Simulation summary

- BaPt4Si4, (100) film, about 13 Å thick (on the ordered crystal's own axes), with Ir for the outermost Pt: DFT (LDA) (remark: doubtful) WF 3.9 eV
- (11-20) Pd2CuIn surface (P3m1), thickness t = 7.3 Å: DFT (r2SCAN) E_surf 0.9 J m-2